Simulation summary

gaseous CoHF2 (name: difluorohydridocobalt) was studied in PBE0-D3(BJ)//ωB97X-D3(BJ) (remark: not checked against measurements), where its vertical ionisation energy (VIE) equals 11.08 eV, its first adiabatic ionization energy (cation relaxes to a rearranged structure) equals 8.00 eV, its vertical first electron affinity equals 1.89 eV and its adiabatic electron affinity EA_ad equals 2.86 eV.
gaseous Ru(CO)3(NMe3) (name: tricarbonyl(trimethylamine)ruthenium) was studied in B2GP-PLYP-D3(BJ)//ωB97X-D3(BJ) (remark: not checked against measurements; an electronic state is unsure), where its vertical ionisation energy (VIE) equals 7.86 eV.
gaseous AlMeCl2 (name: dichloro(methyl)aluminium) was studied in CCSD(T)//ωB97X-D3(BJ), where its vertical ionisation energy (VIE) equals 11.32 eV and its adiabatic ionization energy equals 10.26 eV.
gaseous Ni(CO)3 (name: tricarbonylnickel) was studied in PBE0-D3(BJ)//ωB97X-D3(BJ) (remark: not checked against measurements; the double hybrid and the other functionals disagree), where its vertical ionisation energy (VIE) equals 8.37 eV.
gaseous Ca(allyl)2 (name: bis(allyl)calcium) was studied in CCSD(T)//ωB97X-D3(BJ) (remark: not checked against measurements), where its vertical ionisation energy (VIE) equals 7.30 eV, its adiabatic ionization energy equals 6.80 eV, its adiabatic electron affinity EA_ad equals 0.37 eV and its vertical detachment energy of the anion equals 0.67 eV.
Within B2GP-PLYP-D3(BJ)//ωB97X-D3(BJ), gaseous Ga(allyl)Me (name: (allyl)(methyl)gallium) (remark: not checked against measurements) is found to have a vertical ionisation energy (VIE) of 6.82 eV, an adiabatic ionization energy of 5.89 eV, a vertical first electron affinity of 0.83 eV, an adiabatic electron affinity EA_ad of 1.27 eV and a vertical detachment energy of the anion of 1.58 eV.
Within ωB97M-V//ωB97X-D3(BJ), gaseous NbFCl2 (name: dichlorofluoroniobium) (remark: not checked against measurements) is found to have a vertical ionisation energy (VIE) of 8.52 eV, an adiabatic ionization energy of 8.28 eV, a vertical first electron affinity of 1.28 eV, an adiabatic electron affinity EA_ad of 1.73 eV and a vertical detachment energy of the anion of 2.13 eV.
gaseous Sn(NH2)3 (name: triamidotin) was studied in r²SCAN-D4//ωB97X-D3(BJ) (remark: not checked against measurements), where its vertical ionisation energy (VIE) equals 7.33 eV, its vertical first electron affinity equals 1.20 eV, its adiabatic electron affinity EA_ad equals 1.84 eV and its vertical detachment energy of the anion equals 2.09 eV.
Within r²SCAN-D4//ωB97X-D3(BJ), gaseous SnH3(SiH3) (name: trihydrido(silyl)tin) (remark: not checked against measurements) is found to have a vertical ionisation energy (VIE) of 9.96 eV and an adiabatic ionization energy of 8.98 eV.
gaseous C2F5 (name: pentafluoroethyl radical) was studied in PBE0-D3(BJ)//ωB97X-D3(BJ) (remark: not checked against measurements), where its vertical ionisation energy (VIE) equals 10.74 eV, its vertical first electron affinity equals 0.61 eV and its vertical detachment energy of the anion equals 2.72 eV.
gaseous HfH2F2 (name: difluorodihydridohafnium) was studied in CCSD(T)//ωB97X-D3(BJ) (remark: not checked against measurements), where its vertical ionisation energy (VIE) equals 11.41 eV, its first adiabatic ionization energy (cation relaxes to a rearranged structure) equals 9.33 eV, its vertical first electron affinity equals 0.12 eV, its adiabatic electron affinity EA_ad equals 0.33 eV and its vertical detachment energy of the anion equals 0.97 eV.
Within B2GP-PLYP-D3(BJ)//ωB97X-D3(BJ), gaseous P(SH)3 (name: tris(sulfanyl)phosphine) (remark: not checked against measurements) is found to have a vertical ionisation energy (VIE) of 8.70 eV, an adiabatic ionization energy of 8.35 eV, an adiabatic EA with the anion optimized to a complex of weakly interacting fragments of 1.22 eV and an E(neutral) − E(anion) at the optimised anion geometry (weakly bound fragments) of 1.94 eV.